First-principles data

PBEsol run on Ba3Zr2O7 member of the Ruddlesden-Popper homologous series, (001) film at +2% biaxial strain, space group Cmcm, the ideal Ruddlesden-Popper cell's axes a ≤ b, single domain at 0 K and fixed strain (remark: not checked against measurements) finished: permittivity between fields of ±1 MV/cm (normal to the film) = 22.8, polarization induced by 1 MV/cm (normal to the film) = 1.93 μC/cm², energy density stored at 1 MV/cm (normal to the film) = 0.96 J/cm³
r2SCAN+rVV10 with PBEsol's Born charges and ε∞ run on La-doped anatase TiO2 with 1 La on the Ti sublattice and 1 Li at interstitial sites per 8 f.u., most stable of the configurations tested, unstressed P1 structure, axes as in ideal anatase with a ≤ b, single-domain constant-strain values at 0 K (remark: this method missed its lab check; the cell is polar, so this may be a frozen ferroelectric's response) finished: permittivity between fields of ±1 MV/cm (along b) = 49.7, polarization induced by 1 MV/cm (along b, in the stiffer sense) = 4.04 μC/cm², energy density stored at 1 MV/cm (along b, in the stiffer sense) = 1.98 J/cm³, polarization induced by 1 MV/cm (along b, in the softer sense) = 4.59 μC/cm², energy density stored at 1 MV/cm (along b, in the softer sense) = 2.34 J/cm³